{"compound": "BN", "space_group": "F-43m", "system": "interstitial N, charge 0, D2 but nearly D2d symmetry, local vibrational mode: the 2nd highest of 2", "method": "r2SCAN", "remark": "may lie within the host's longitudinal optical band", "proportion of the vibrational mode's kinetic energy localised on the nitrogen of the defect": 0.44, "greater of the fractional contributions to the mode kinetic energy from the 2 B neighbours 1.43 Å away from the N of the defect": 0.23, "lesser of the fractional contributions to the mode kinetic energy from the 2 B neighbours 1.43 Å away from the N of the defect": 0.23, "displacement angle θ relative to ⟨110⟩ (defect N) [°]": 5}
{"compound": "AlAs (F-43m) with Si on 1.56% of the As sites (3.4×10²⁰ cm⁻³)", "system": "periodic array of neutral dopants, at the undoped r2SCAN lattice, no spin-orbit coupling", "method": "TASK on r2SCAN geometries", "remark": "not checked against measurements; its carriers are neither clearly free nor bound; the valence band edge is ill-defined", "valence band edge shift due to doping (lowest split component) [eV]": -0.196, "share of the valence-band-edge spectral weight in the lowest split level [%]": 28, "doping-induced shift of the second-lowest VBM-derived level [eV]": 0.145, "spectral weight w of the second-lowest-lying state split from the VB edge [%]": 71}